Formula & Case & Method & Remark & ΔE_a,app (covered − clean), with gas-phase reference states [eV] \\
\hline
the reaction MoO2(acac)2* → MoO(acac)2* + O* on Mo(110) precovered with 9.1 H per nm² & 1.75 nm² cell, acac: acetylacetonate & r2SCAN+rVV10//rev-vdW-DF2 & the same calculation in rev-vdW-DF2 missed its lab check on clean surfaces' barriers; the barrier may be too high, as the path starts above the reactants' lowest state; only an estimate, as no saddle converged; it binds differently on the clean surface & 0.88 \\
CH3CH2OH(ads) → CH3CH2O(ads) + H(ads) on Ru(0001) at a PhEt precoverage of 1.3 nm⁻² & 1.59 nm² cell, PhEt: ethylbenzene & r2SCAN+rVV10//rev-vdW-DF2 & the same calculation in rev-vdW-DF2 missed its lab check on clean surfaces' barriers; the clean surface's cell may differ in width & 0.11 \\
the reaction Co(iPr-amd)2* → Co(CH3CH(CH3)NC(CH2)NCH(CH3)CH3)(iPr-amd)* + H* on Si-terminated CoSi2(111) precovered with 5.4 Cl per nm² & 1.49 nm² cell, iPr-amd: N,N'-diisopropylacetamidinate & optB88-vdW//rev-vdW-DF2 & the same calculation in rev-vdW-DF2 missed its lab check on clean surfaces' barriers; the clean surface was searched harder than the layer; it binds differently on the clean surface & 0.64 \\
reaction Cu(dmap)2* → Cu(CH3N(CH3)CH2CH(CH2)O)(dmap)* + H* on Al-terminated θ-CuAl2(001) precovered with 3.8 CH3 per nm² & 1.83 nm² cell, dmap: 1-dimethylamino-2-propoxide & r2SCAN+rVV10//rev-vdW-DF2 & the same calculation in rev-vdW-DF2 missed its lab check on clean surfaces' barriers; the surface itself rearranges; the layer rearranges into a higher form than its reference, and a lower one may exist; the search may have missed a lower arrangement of the layer; it binds differently on the clean surface & -0.26 \\
the reaction Rh(acac)(cod)* → Rh(acac)* + cod* on Rh(111) precovered with 10.2 Si per nm² & 1.57 nm² cell, acac: acetylacetonate, cod: 1,5-cyclooctadiene & r2SCAN+rVV10//rev-vdW-DF2 & the same calculation in rev-vdW-DF2 missed its lab check on clean surfaces' barriers; the barrier may be far too high, as the path may not begin at the reactant's lowest pose; the surface itself rearranges; the clean surface's value is doubtful; only an estimate, as no saddle converged; the slab's lower magnetic state isn't used; it binds differently on the clean surface & -0.61 \\
the reaction ScCl3* + Al* → ScCl2* + AlCl* on Al/Sc-terminated Al3Sc(111) precovered with 16.4 Al per nm² & 1.16 nm² cell & RPBE//rev-vdW-DF2 & the surface itself rearranges; the layer rearranges into a lower form than its reference & 0.33 \\
bond scission in SiI2* yielding SiI* + I* on TiSi2(111) (Strukturbericht C54, Si-terminated, 17.6 preadsorbed Si* per nm²) & supercell area of 1.36 nm² & optB88-vdW//rev-vdW-DF2 & the same calculation in rev-vdW-DF2 missed its lab check on clean surfaces' barriers; the layer has a lower arrangement that the search missed; the surface itself rearranges; the layer rearranges into a lower form than its reference; the search may have missed a lower arrangement of the layer; the clean surface's value is doubtful & -0.90 \\
reaction RuO4* → RuO3* + O* on Al-terminated RuAl(100) precovered with 16.7 O per nm² & supercell area of 1.07 nm² & rev-vdW-DF2 & this method missed its lab check on clean surfaces' barriers; the layer has a lower arrangement that the search missed; the surface itself rearranges; the layer rearranges into a lower form than its reference; a reactant or product has no intact minimum; it binds differently on the clean surface & 3.51 \\